formula  space group  case  functional  remark  result
cuprite cuprous oxide  -  Ti_Cu defect  r²SCAN with HSE06 band edges  spin-orbit coupling matters here, and is left out; less sure for a partly filled d or f shell; this method missed its lab check  (+1/+2) charge transition level above the VBM 0.84 eV; (+1/+2) charge transition level below the CBM 1.20 eV
dipolar dissociation (DD) channel e⁻ + PCl2Br → Br⁻ + [PCl2]⁺ + e⁻ (gas phase)  -  -  r²SCAN-D4//ωB97X-D3(BJ)  not checked against measurements  thermodynamic threshold (T = 0 K) 7.98 eV
IGZO  P2/m, monoclinic  N_O defect, Ga and Zn ordered in rows, charge 0, spin 1/2, on the O site with 2 Ga and 2 Zn at a mean 2.03 Å, about Cs symmetry, nucleus: Zn with 1 N at 1.98 Å and 3 O at 1.98 to 2.00 Å, 1.98 Å from the atom with the most spin  HSE06  -  zinc-67 nuclear quadrupole coupling constant (NQCC) -12.4 MHz; quadrupolar asymmetry parameter ηQ 0.31; atomic spin population (Voronoi partitioning) 0.004 electrons; atomic s spin population ρs (PAW sphere) -0.006 electrons; PAW-sphere p spin population of the atom -0.005 electrons; d contribution to the site's PAW-sphere spin magnetisation 0.012 electrons
fragmentation of surface-bound Al(N(CH3)2)2F into the adsorbates Al(N(CH3)2)F and N(CH3)2 on γ-TiAl(110) terminated by aluminum  -  -  harmonic transition-state theory on r²SCAN+rVV10//rev-vdW-DF2  the same calculation in rev-vdW-DF2 missed its lab check on barriers; the slab's lower magnetic state isn't used  lg(k_fwd/s⁻¹) at 200 °C 2.1; lg(k_fwd/s⁻¹) at 300 °C 4.1; lg(k_fwd/s⁻¹) at 400 °C 5.5; log10 of the backward rate constant in site⁻¹ s⁻¹ at 300 °C and unit coverages 6.7; log10 of the probability of reaction per surface impingement from the gas at 300 °C 0.0
the reaction cyclo[C(CHC)CH(O)CCHCHCH]* + O* → cyclo[C(CHC)CCHCHCCH(O)]* + OH* on Ru(10-15)  -  -  r²SCAN+rVV10//rev-vdW-DF2  the same calculation in rev-vdW-DF2 missed its lab check  activation barrier from reactants adsorbed at infinite separation 1.83 eV
a-HfO2 functionalized with OH at 6.7 groups/nm²  -  surface Hf atom (bonded to 6 O, and to Cl of the adsorbate; 3.1 Å below the adsorbate-free surface's top heavy atom) beside intact adsorbed HfCl4, coverage 0.84 per nm²  HSE06 ΔSCF on r²SCAN+rVV10 geometries  its lab check passed, but had no case like this; one small patch, and a learned potential made the glass; less sure for a transition metal in a compound  binding energy offset of the hafnium 4f7/2 photoemission peak from the substrate's own peak 0.59 eV
gaseous ScCl3(AsH3)⁻  -  doublet, anion of: (arsine)trichloroscandium  ωB97X-D3(BJ)  -  maximum Cl–Sc–Cl valence angle 127 °
α-AlF3(01-12) at its fivefold site  -  reaction AlH3* → Al vacancy + AlH3(g) at a top Al atom (originally bonded to 5 F), 1.92 nm² cell  rev-vdW-DF2//r²SCAN+rVV10  not checked against measurements  E_des(etch product) 3.41 eV
Al4Ca  I4/mmm, tetragonal  stoichiometric crystal  PBEsol + transition-state theory with r²SCAN vibrations  the same calculation in r2SCAN missed its lab check on diffusion in compounds; a lower path may exist  activation energy for net-transport (non-tracer) diffusion of Al along the c axis at 300 °C 0.62 eV; log10 D_Al (cm²/s) at 100 °C, ∥ c, net transport, not tracer -11.1; log10 D_Al (cm²/s) at 300 °C, ∥ c, net transport, not tracer -8.2; log10 D_Al (cm²/s) at 400 °C, ∥ c, net transport, not tracer -7.4
NaCl-type Al0.75Sc0.25N with In substituting 12.5% of the cations  -  stress-free, one quasi-random Al30Sc12In6N48 cell  r²SCAN+rVV10  the same calculation in HSE06 missed its lab check  theoretical bandgap (counting any defect levels) 2.17 eV
1.56 at.% P-substituted Ge (Fd-3m, impurity density 6.8×10²⁰ cm⁻³)  -  periodic array of neutral dopants, at the undoped r2SCAN lattice, conduction band edge taken at L  r²SCAN  not checked against measurements  change in Fermi level penetration into the conduction band caused by the spin–orbit interaction (undoped host, rigid-band model, matched electron concentration) 0.000 eV
pristine MgO(100)  -  surface Mg atom (bonded to 5 O, and to O of the adsorbate; 0.1 Å above the adsorbate-free surface's top heavy atom) beside intact adsorbed acetic acid, coverage 0.71 per nm²  r²SCAN ΔSCF on r²SCAN+rVV10 geometries  at best metastable, as a reacted form is lower  binding energy offset of the magnesium 2p3/2 photoemission peak from the substrate's own peak 0.57 eV; initial-state component of the Mg 2p3/2 binding energy shift with respect to the substrate line 0.33 eV; Mg 2p3/2 XPS shift due to final-state effects, measured from the substrate's own peak 0.24 eV